Computed values

At the r²SCAN level, an O vacancy in amorphous InGaZnO4 (cooled at 3 K/ps) (168-atom sample no. 8) (remark: a learned potential made the glass; not checked against measurements) shows a mean energy over all O sites, relative to the most stable form found (charge +2, each only locally relaxed) of 1.63 eV and a standard deviation of the energy over all O sites (charge +2, each only locally relaxed) of 0.63 eV.